First-principles data

At the harmonic transition-state theory on r2SCAN+rVV10//rev-vdW-DF2 level, surface decomposition of CH3C(C)CH3* to CH3C(C)CH2* + H* on the Si termination of TaSi2(10-12) (remark: the same calculation in rev-vdW-DF2 missed its lab check on barriers; the surface itself rearranges) shows a log10 kb (s⁻¹ per site, unit coverages) at 300 °C of 3.9.
According to harmonic transition-state theory on RPBE//rev-vdW-DF2, the reaction SiBrCl* → SiBr* + Cl* on Si-terminated tetragonal MoSi2(112) (remark: the surface itself rearranges) has a log10 kb (s⁻¹ per site, unit coverages) at 300 °C of 5.9.
According to harmonic transition-state theory on RPBE//rev-vdW-DF2, the reaction H2* → 2 H* on Ru(0001) precovered with 1.9 dmpd per nm² (1.59 nm² cell, dmpd: 2,4-dimethylpentadienyl) has a log10 kb (s⁻¹ per site, unit coverages) at 300 °C of 8.0 and a common logarithm of the reaction probability per surface collision from the gas phase at 300 °C, layer blocking not included of -1.8.
At the harmonic transition-state theory on rev-vdW-DF2 level, the elementary step Ti(NH)I4* → TiI4* + NH* on TiN(100) with mixed N/Ti termination (remark: this method missed its lab check on barriers; an adsorbed state has a lower form, perhaps behind a barrier; the saddle has no imaginary mode on a rigid slab; a lower minimum than the products' lies just after the saddle) shows a log10 kb (s⁻¹ per site, unit coverages) at 300 °C of 12.6.
At the harmonic transition-state theory on rev-vdW-DF2 level, surface decomposition of SiHCl3* to SiHCl2* + Cl* on the Si termination of TiSi2(111) in the C54 phase (remark: this method missed its lab check on barriers; a lower path, on which other bonds change too, may exist) shows a log10 kb (s⁻¹ per site, unit coverages) at 300 °C of 2.3 and a log10 of the reactive sticking coefficient at 300 °C of -6.1.
At the harmonic transition-state theory on r2SCAN+rVV10//rev-vdW-DF2 level, the reaction Mo(CO)2* → Mo(CO)* + CO* on Mo(321) precovered with 10.8 N per nm² (1.11 nm² cell) (remark: the same calculation in rev-vdW-DF2 missed its lab check on clean surfaces' barriers; the surface itself rearranges; the layer rearranges into a lower form than its reference; the layer has a lower arrangement that the search missed; the layer rearranges into a higher form than its reference, and a lower one may exist; the search may have missed a lower arrangement of the layer; only an estimate, as no saddle converged) shows a log10 kb (s⁻¹ per site, unit coverages) at 300 °C of 1.8.
At the harmonic transition-state theory on r2SCAN+rVV10//rev-vdW-DF2 level, the reaction Ni(iPr-dad)* → Ni* + iPr-dad* on Ni/Si-terminated NiSi(111) (iPr-dad: 1,4-diisopropyl-1,4-diazabutadiene) (remark: the same calculation in rev-vdW-DF2 missed its lab check on barriers; the surface itself rearranges; the barrier may be too low, as DFT didn't follow the whole path; the barrier may be far too high, as the path may not begin at the reactant's lowest pose) shows a log10 kb (s⁻¹ per site, unit coverages) at 300 °C of -1.6.
According to harmonic transition-state theory on rev-vdW-DF2, the reaction Al(CH2CHCH2)(C2H5)2* → Al(CH2CHCH2)(C2H5)* + C2H5* on Al/Rh-terminated RhAl(110) (remark: this method missed its lab check on barriers; a bond is so stretched that an adsorbate may be little more than its pieces) has a log10 kb (s⁻¹ per site, unit coverages) at 300 °C of 9.0.
At the harmonic transition-state theory on optB88-vdW//rev-vdW-DF2 level, the reaction of adsorbed Ta(CH3CH(CH2)CH3)Cl4 with adsorbed H to give adsorbed TaCl4 and CH3CH(CH3)CH3 on Al-terminated Al3Ta(110) (remark: the same calculation in rev-vdW-DF2 missed its lab check on barriers; the program warned about an electronic state) shows a log10 kb (s⁻¹ per site, unit coverages) at 300 °C of -3.0.
At the harmonic transition-state theory on r2SCAN+rVV10//rev-vdW-DF2 level, the reaction N2* → 2 N* on Sc/Si-terminated ScSi(010) (axes c < a < b) (remark: the same calculation in rev-vdW-DF2 missed its lab check on barriers; a lower minimum than the products' lies just after the saddle; an earlier saddle may be higher; no saddle was found on the path) shows a log10 kb (s⁻¹ per site, unit coverages) at 300 °C of 3.6.
At the harmonic transition-state theory on optB88-vdW//rev-vdW-DF2 level, dissociation of adsorbed CN into C* and N* on Cu(111) (remark: the same calculation in rev-vdW-DF2 missed its lab check on barriers; the surface itself rearranges; a lower minimum than the products' lies just after the saddle) shows a log10 kb (s⁻¹ per site, unit coverages) at 300 °C of 8.9.
At the harmonic transition-state theory on rev-vdW-DF2 level, Al(CH3)3* → Al(CH3)2* + CH3* on acac-precovered, Al-terminated θ-CuAl2(001) (2.2 acac/nm²) (1.83 nm² cell, acac: acetylacetonate) (remark: this method missed its lab check on clean surfaces' barriers; the surface itself rearranges; the layer rearranges into a higher form than its reference, and a lower one may exist; the layer has a lower arrangement that the search missed; the barrier may be too low, as DFT didn't follow the whole path; getting through the layer probably has a higher barrier) shows a log10 kb (s⁻¹ per site, unit coverages) at 300 °C of -0.9.